DFT results

reaction O2* → 2 O* on Ru(10-15) precovered with 2.2 tmm per nm², 1.35 nm² cell, tmm: trimethylenemethane | harmonic transition-state theory on r2SCAN+rVV10//rev-vdW-DF2 (remark: the same calculation in rev-vdW-DF2 missed its lab check on clean surfaces' barriers; the layer rearranges into a lower form than its reference; counts from the reactant's rearranged layer; the search may have missed a lower arrangement of the layer; no saddle was found on the path) | log10 of the backward rate constant in s⁻¹ (300 °C, per site at unit coverages): -20.2
a-In–Ga–Zn–O with cation ratio In:Ga:Zn = 1:2:1, O atom (bonded to 3 In and 1 Zn at 1.95 to 2.33 Å), pristine, quenched model 6 | HSE06 on r2SCAN geometries (remark: such values missed their lab check; a learned potential made the glass) | quadrupole coupling C_Q of ¹⁷O: 3.07 MHz
monoclinic gallium oxide, pair made of gallium-site hafnium and gallium-site magnesium, most favourable atomic arrangement for each defect charge | HSEsol (remark: not checked against measurements) | relaxation volume (charge +1, Fermi level at the valence band top): 11.5 Å³ | relaxation volume (charge +1, Fermi level at the conduction band bottom): 18.6 Å³
CHOH adsorbed on Mo(321) precovered with 2.7 CH2CHCH2 per nm², 1.11 nm² cell | rev-vdW-DF2 | net Bader charge on the adsorbate: -0.83 e | work function change on adsorption: 0.13 eV | highest harmonic wavenumber of the adsorbate: 3118 cm-1
clean Si(111)-2×2 with adatoms, band of the antisymmetric Sn-H stretch of SnH3 bonded to Si (2 modes per cell) at the reacting site after the step SnH4(g) → SnH3* + H* (at an adatom and the nearest rest atom (bare Si and bare Si)), 1.5 nm² cell | rev-vdW-DF2 (remark: not checked against measurements; the product may have lower forms) | infrared intensity (per cell, field normal to the surface): 0.1 km/mol
PbZrO3 (Pbam), Hf on Pb's site, on the 4g site with 4 O neighbours at a mean 2.50 Å | HSE06 | distance from the Hf atom to its nearest neighbour, O (charge +2): 2.09 Å | displacement of the Hf atom from the lattice site (charge +2): 0.49 Å | distance from the Hf atom to its nearest neighbour, O (charge 0): 2.02 Å | displacement of the Hf atom from the lattice site (charge 0): 0.51 Å | distance from the Hf atom to its nearest neighbour, O (charge -1): 2.01 Å | displacement of the Hf atom from the lattice site (charge -1): 0.48 Å
Ga-Zn-O in the amorphous phase (Ga:Zn at. ratio 1:1), Zn atom (bonded to 4 O at 1.90 to 2.11 Å), pristine, quenched model 6 | HSE06 on r2SCAN geometries (remark: such values missed their lab check; a learned potential made the glass) | quadrupole coupling C_Q of ⁶⁷Zn: -27.7 MHz
cobalt at the Σ3 (112)[1$\bar{1}$0] symmetric tilt grain boundary in fcc iridium, substituted for the most compressed Ir atom, one solute atom per 0.72 nm² of grain boundary | r2SCAN (remark: this method missed its lab check) | segregation energy from a substitutional site in bulk Ir (negative if bound): 0.10 eV
GaAs (F-43m) with Mn on 3.12% of the Ga sites (6.9×10²⁰ cm⁻³), periodic array of neutral dopants, at the undoped r2SCAN lattice, site symmetry -43m, no spin-orbit coupling | r2SCAN (remark: not checked against measurements) | shift on doping of the lowest level into which the valence band edge splits (majority spin): -0.528 eV | spectral weight of the lowest level into which the valence band edge splits (majority spin): 18 % | shift on doping of the second-lowest level into which the valence band edge splits (majority spin): 0.242 eV | spectral weight of the second-lowest level into which the valence band edge splits (majority spin): 80 %
wurtzite ZnO with Na on 8.33% of the cation sites and B on 8.33% of the cation sites, stress-free, one quasi-random Zn40Na4B4O48 cell | r2SCAN+rVV10 | volume per cation site: 23.12 Å³ | c/a ratio: 1.583 | mean internal parameter u: 0.3791
cubic ruthenium aluminide (Pm$\bar{3}$m), randomly placed In atoms on Ru sites, 6% of Ru sites, equivalent to 2.8 per 100 total lattice sites | LDA on PBEsol geometries | density of states at the Fermi level: 0.71 states/(eV atom)
amorphous In-Zn oxide (In:Zn = 1:3), Zn atom (neighbours O at 1.93, 1.98, 2.02 and 2.04 Å; nearest metal Zn at 2.91 Å; 2.23 Å from the defect) at interstitial H (charge +1; as a hydroxyl; nearest metals Zn at 2.2 Å, Zn at 2.5 Å, In at 2.7 Å, In at 2.8 Å and Zn at 2.8 Å) | r2SCAN (remark: such values missed their lab check; a learned potential made the glass) | quadrupole coupling C_Q of ⁶⁷Zn: 16.3 MHz | field-gradient asymmetry η: 0.40
LaAlO$_{3}$ with an amorphous structure, one Ne atom, at one cell's bottleneck, in a ring of 2 Al, 2 La and 4 O atoms, centred 1.35 Å from the nearest atom of the undisturbed glass, closest contact Ne to O 2.32 Å | PBE0-D3(BJ) on r2SCAN+rVV10 geometries (remark: not checked against measurements; a learned potential made the glass; bonds of the glass change; the top is approximate, as no saddle converged) | barrier to permeation (highest point of the easiest path through the glass, relative to the free gas): 2.09 eV | barrier to diffusion (highest point of the easiest path through the glass, relative to the lowest site): 1.65 eV
cubic calcium fluoride, pair made of a vacancy on the fluorine sublattice and a vacancy on the fluorine sublattice, most favourable atomic arrangement for each defect charge | DD-r2SCAN (remark: not checked against measurements) | relaxation volume (charge 0): 2.9 Å³ | slope of the formation energy with tensile biaxial strain in the (001) plane (charge 0, minimum over orientations): -46 meV/% | slope of the formation energy with tensile biaxial strain in the (001) plane (charge 0, maximum over orientations): -14 meV/% | slope of the formation energy with tensile strain under uniaxial stress along [110] (charge 0, minimum over orientations): -22 meV/% | slope of the formation energy with tensile strain under uniaxial stress along [110] (charge 0, maximum over orientations): -4 meV/%
a-HfO$_{2}$-coated WS$_{2}$ monolayer, W atom (bonded to 5 S at 2.37 to 2.40 Å; 2.3 Å from the defect's centre; 3.0 Å into the monolayer WS2 from the other interface) at an S vacancy (charge 0; 1.5 Å into the monolayer WS2 from the interface) in a stack | HSE06 ΔSCF on HSE06+D3(BJ) geometries (remark: atoms' shifts narrowly missed their lab check; one small model of the interface) | core-level W 4f binding-energy shift (relative to the mean line inside the monolayer WS2 without the defect): -0.10 eV
rutile (titanium dioxide), titanium-site technetium, net magnetization 2 μB (q = -1), 3 μB (q = -2) | HSE06 (remark: depends on the cell's size; from an extrapolated curve; such barriers missed their lab check, and real ones can be far lower) | classical capture barrier from the configuration-coordinate curves (electron capture at charge -1): 0.06 eV | Marcus capture barrier (electron capture at charge -1): 0.06 eV